Relaxed structures from a DFT study of Ta substituting for Ti at the (113) twin boundary in C54 TiSi2

They can include metastable forms and reference structures, such as a clean host or a free molecule. Learned potentials proposed many of the starting structures, and made any amorphous part.

A bicrystal and its third vector (Si96TaTi47), relaxed in r2SCAN:
144
Lattice="9.5151 0 -0.0009 3.6002 7.5218 0.0004 -0.0026 0.0027 28.526" pbc="T T T"
Si 4.847 6.03 0.621
Si 9.605 6.03 0.62
Si 2.334 2.71 0.797
Si 7.091 2.71 0.797
Si 7.168 7.117 0.994
Si 11.926 7.117 0.994
Ti 4.737 3.608 1.321
Ti 9.495 3.607 1.32
Ti 1.093 0.756 1.963
Ti 5.85 0.756 1.962
Si 2.354 4.863 2.132
Si 7.111 4.863 2.133
Si 3.527 1.892 2.763
Si 8.284 1.893 2.765
Si 4.793 5.921 3.018
Si 9.55 5.922 3.016
Si 5.928 3.069 3.509
Si 10.685 3.07 3.507
Ti 7.143 7.051 3.673
Ti 11.9 7.051 3.672
Ti 3.532 4.158 4.309
Ti 8.291 4.158 4.309
Si 1.13 0.717 4.498
Si 5.888 0.716 4.497
Si 5.932 5.317 5.128
Si 10.689 5.319 5.125
Si 3.577 1.809 5.268
Si 8.334 1.81 5.271
Si 3.598 6.429 5.845
Si 8.355 6.426 5.846
Ti 5.941 2.953 6.049
Ti 10.693 2.956 6.047
Ti 2.354 0.05 6.635
Ti 7.11 0.053 6.637
Si 3.545 4.119 6.854
Si 8.297 4.116 6.856
Si 4.71 1.2 7.422
Si 9.466 1.199 7.424
Si 5.986 5.209 7.622
Si 10.736 5.213 7.621
Si 2.42 2.298 8.143
Si 7.162 2.317 8.177
Ti 3.58 6.37 8.388
Ti 8.333 6.373 8.391
Ti 4.756 3.453 9.004
Ti 9.521 3.451 9
Si 7.09 0.004 9.181
Si 5.926 7.517 9.179
Si 7.116 4.623 9.807
Si 2.344 4.657 9.813
Si 4.802 1.08 9.94
Si 9.535 1.077 9.943
Si 4.799 5.729 10.525
Si 9.556 5.725 10.518
Ta 2.365 2.268 10.717
Ti 7.119 2.276 10.711
Ti 7.156 6.829 11.331
Ti 11.91 6.829 11.338
Si 4.756 3.469 11.579
Si 9.494 3.462 11.573
Si 1.174 0.46 12.147
Si 5.974 0.463 12.111
Si 2.518 4.421 12.482
Si 7.265 4.422 12.48
Si 3.771 1.519 12.647
Si 8.461 1.544 12.63
Ti 4.767 5.653 13.062
Ti 9.527 5.652 13.05
Ti 5.969 2.608 13.763
Ti 10.713 2.617 13.762
Si 7.178 6.611 13.768
Si 11.935 6.614 13.773
Si 3.485 1.498 14.898
Si 8.26 1.497 14.892
Si 6.018 4.814 15.068
Si 10.768 4.822 15.066
Si 1.18 0.408 15.251
Si 5.942 0.411 15.268
Ti 3.611 3.922 15.582
Ti 8.371 3.92 15.591
Ti 7.255 6.77 16.231
Ti 12.018 6.771 16.233
Si 5.996 2.663 16.4
Si 10.753 2.665 16.398
Si 4.824 5.632 17.035
Si 9.581 5.635 17.033
Si 3.559 1.604 17.291
Si 8.313 1.606 17.288
Si 2.423 4.456 17.776
Si 7.179 4.456 17.778
Ti 1.206 0.477 17.938
Ti 5.964 0.477 17.942
Ti 4.818 3.368 18.576
Ti 9.576 3.369 18.574
Si 7.22 6.809 18.767
Si 11.977 6.81 18.766
Si 2.417 2.21 19.396
Si 7.175 2.21 19.397
Si 4.773 5.716 19.541
Si 9.531 5.716 19.54
Si 4.751 1.101 20.114
Si 9.509 1.1 20.112
Ti 2.411 4.574 20.319
Ti 7.169 4.575 20.319
Ti 5.997 7.475 20.903
Ti 10.754 7.475 20.902
Si 4.809 3.413 21.121
Si 9.567 3.413 21.12
Si 3.641 6.328 21.693
Si 8.399 6.328 21.693
Si 2.367 2.313 21.892
Si 7.124 2.312 21.893
Si 5.946 5.213 22.446
Si 10.703 5.213 22.444
Ti 4.772 1.158 22.657
Ti 9.529 1.158 22.656
Ti 3.588 4.075 23.264
Ti 8.345 4.075 23.263
Si 6.021 7.522 23.449
Si 10.779 7.521 23.448
Si 5.987 2.909 24.073
Si 10.745 2.909 24.072
Si 3.563 6.442 24.21
Si 8.32 6.442 24.21
Si 3.544 1.805 24.785
Si 8.302 1.804 24.785
Ti 5.991 5.255 24.981
Ti 10.749 5.255 24.979
Ti 1.19 0.705 25.593
Ti 5.948 0.705 25.593
Si 3.606 4.067 25.834
Si 8.364 4.066 25.834
Si 7.145 7.062 26.376
Si 11.902 7.062 26.374
Si 5.839 3.114 26.738
Si 10.596 3.114 26.737
Si 4.633 5.992 26.885
Si 9.39 5.992 26.884
Ti 3.586 1.87 27.32
Ti 8.343 1.87 27.319
Si 1.174 0.919 28.027
Si 5.932 0.919 28.027
Ti 2.389 4.921 28.025
Ti 7.146 4.921 28.025

A bicrystal and its third vector (Si48TaTi23), relaxed in r2SCAN:
72
Lattice="4.7576 0 -0.0017 -1.1574 7.5218 0.002 -0.0103 0.006 28.5309" pbc="T T T"
Si 0.091 6.032 0.62
Si 2.334 2.711 0.795
Si 2.416 7.117 0.994
Ti -0.02 3.611 1.323
Ti 1.091 0.758 1.961
Si 2.353 4.864 2.132
Si 3.527 1.893 2.761
Si 0.035 5.923 3.016
Si 1.169 3.07 3.506
Ti 2.385 7.051 3.671
Ti 3.532 4.158 4.307
Si 1.13 0.719 4.498
Si 1.175 5.32 5.124
Si 3.576 1.809 5.266
Si 3.598 6.431 5.844
Ti 1.18 2.956 6.044
Ti 2.352 0.05 6.636
Si 3.543 4.122 6.854
Si -0.047 1.202 7.422
Si 1.224 5.207 7.616
Si 2.421 2.302 8.141
Ti 3.577 6.373 8.388
Ti -0.002 3.452 9.007
Si 1.172 7.515 9.178
Si 2.338 4.663 9.814
Si 0.032 1.071 9.938
Si 0.034 5.73 10.523
Ta 2.364 2.271 10.714
Ti 2.391 6.835 11.34
Si -0.013 3.471 11.585
Si 1.184 0.456 12.149
Si 2.51 4.428 12.485
Si 3.752 1.525 12.656
Ti 0.008 5.647 13.06
Ti 1.2 2.618 13.766
Si 2.417 6.616 13.777
Si 3.476 1.501 14.908
Si 1.246 4.82 15.076
Si 1.169 0.415 15.264
Ti 3.601 3.925 15.592
Ti 2.485 6.776 16.237
Si 1.229 2.669 16.406
Si 0.052 5.64 17.04
Si 3.544 1.61 17.298
Si 2.41 4.462 17.781
Ti 1.194 0.484 17.945
Ti 0.049 3.375 18.58
Si 2.45 6.815 18.773
Si 2.404 2.216 19.404
Si 0.003 5.722 19.546
Si -0.018 1.105 20.119
Ti 2.399 4.582 20.324
Ti 1.229 7.481 20.908
Si 0.041 3.419 21.125
Si 3.63 6.333 21.7
Si 2.356 2.318 21.896
Si 1.176 5.218 22.45
Ti 0.003 1.164 22.663
Ti 3.576 4.08 23.267
Si 2.409 0.005 23.452
Si 1.219 2.915 24.077
Si 3.552 6.447 24.215
Si 3.531 1.81 24.789
Ti 1.221 5.262 24.985
Ti 1.176 0.711 25.596
Si 3.594 4.071 25.839
Si 2.373 7.069 26.379
Si 1.073 3.118 26.737
Si -0.139 5.997 26.889
Ti 3.578 1.876 27.326
Si 1.169 0.921 28.03
Ti 2.376 4.927 28.028
